{"compound": "K2NiF4-type Rb2MgF4", "space_group": "I4/mmm", "system": "Au substituting for Mg, 1 in 5", "method": "GGA-PBE", "total spin magnetic moment of the cell [μ_B]": 1, "largest local magnetic moment (spin contribution) [μ_B]": 0.597}
{"compound": "t-SnBaF4", "system": "point defect Sb_Sn, 1 out of 4", "method": "PBE+D3", "remark": "doubtful", "total spin magnetic moment of the cell [μ_B]": 0.333, "largest local magnetic moment (spin contribution) [μ_B]": 0.142}
{"compound": "ZrHf2Se6", "space_group": "P-3m1", "system": "point defect P_Se (site 2 of 3), 4.17% P doping", "method": "PBE+D3(BJ)", "remark": "doubtful", "total spin magnetic moment of the cell [μ_B]": 0.296, "largest local magnetic moment (spin contribution) [μ_B]": 0.021}
{"compound": "Bi2Sb4Se2Te7", "space_group": "P1", "system": "neutral Sb vacancy (site 3 of 4), 30-atom cell", "method": "PBEsol+D3(BJ)", "remark": "doubtful", "total spin magnetic moment of the cell [μ_B]": 0.332, "largest local magnetic moment (spin contribution) [μ_B]": 0.101}
{"compound": "Zn2Mg2SSe3", "space_group": "P3m1", "system": "point defect Al_Zn (next to 4 Se), 12.5% Al doping", "method": "DFT-LDA", "remark": "doubtful", "total spin magnetic moment of the cell [μ_B]": 0.000, "largest local magnetic moment (spin contribution) [μ_B]": 0.000}
{"compound": "BiSnSbTe4", "system": "neutral point defect Sn_Bi in a sheet, supercell of 28 atoms", "method": "GGA-PBE", "remark": "doubtful: the moment doesn't fit the electron count, so bands are partly filled on this k-mesh", "total spin magnetic moment of the cell [μ_B]": 0.771, "largest local magnetic moment (spin contribution) [μ_B]": 0.065}
{"compound": "GaIn3O6", "space_group": "R3", "system": "neutral In vacancy (site 1 of 3), 40-atom cell", "method": "revPBE", "total spin magnetic moment of the cell [μ_B]": 3, "largest local magnetic moment (spin contribution) [μ_B]": 0.451}
{"compound": "marcasite-type OsSb2", "system": "point defect Ta_Os, 1 out of 8", "method": "GGA-PBEsol", "remark": "doubtful: the moment doesn't fit the electron count, so bands are partly filled on this k-mesh", "total spin magnetic moment of the cell [μ_B]": 0.674, "largest local magnetic moment (spin contribution) [μ_B]": 0.251}
{"compound": "TiSi3C4", "space_group": "R3m", "system": "neutral point defect H_i, supercell of 32 atoms", "method": "GGA-PBE", "remark": "doubtful", "total spin magnetic moment of the cell [μ_B]": 0.004, "largest local magnetic moment (spin contribution) [μ_B]": 0.001}
{"compound": "WMoS4", "space_group": "P-6m2", "system": "point defect Cl_S (next to 3 W), 1 out of 16", "method": "PBE+D3(BJ)", "remark": "doubtful", "total spin magnetic moment of the cell [μ_B]": 0.132, "largest local magnetic moment (spin contribution) [μ_B]": 0.029}
{"compound": "delafossite AlCuO2", "space_group": "R-3m", "system": "point defect Au_Al, 1 out of 7", "method": "GGA-PBEsol", "total spin magnetic moment of the cell [μ_B]": 2, "largest local magnetic moment (spin contribution) [μ_B]": 0.759}
{"compound": "CaCN2", "space_group": "R-3m", "system": "neutral point defect V_Ca, supercell of 32 atoms", "method": "r²SCANh", "remark": "doubtful", "total spin magnetic moment of the cell [μ_B]": 0.500, "largest local magnetic moment (spin contribution) [μ_B]": 0.044}
{"compound": "rutile MgF2", "space_group": "P42/mnm", "system": "neutral point defect V_Mg, supercell of 24 atoms", "method": "GGA-PBEsol", "total spin magnetic moment of the cell [μ_B]": 2, "largest local magnetic moment (spin contribution) [μ_B]": 0.307}
{"compound": "YF3", "space_group": "Pnma", "system": "point defect Ti_Y, 12.5% Ti doping", "method": "BLYP", "total spin magnetic moment of the cell [μ_B]": 1, "largest local magnetic moment (spin contribution) [μ_B]": 0.920}
{"compound": "tetragonal InTlSe2", "system": "point defect Mg_Tl, 25% Mg doping", "method": "DFT-LDA", "remark": "doubtful", "total spin magnetic moment of the cell [μ_B]": 0.000, "largest local magnetic moment (spin contribution) [μ_B]": 0.000}
{"compound": "MnPS3", "space_group": "C2/m", "system": "Ge substituting for Mn, 1 in 6", "method": "rev-vdW-DF2", "total spin magnetic moment of the cell [μ_B]": 5.001, "largest local magnetic moment (spin contribution) [μ_B]": 4.173}